First-principles data

Al(CH3)3F* → Al(CH3)3* + F* on Mo(111) was studied in harmonic transition-state theory on optB88-vdW//rev-vdW-DF2 (remark: the same calculation in rev-vdW-DF2 missed its lab check on barriers; the saddle is mainly another motion than the bond's breaking), where its log10 of the forward rate coefficient in s⁻¹ at 200 °C equals 9.6, its log10 of the forward rate coefficient in s⁻¹ at 300 °C equals 10.0, its log10 of the forward rate coefficient in s⁻¹ at 400 °C equals 10.4 and its log10 of the reverse rate coefficient in s⁻¹ per surface site at 300 °C, for unit coverages of the reacting species equals 2.2.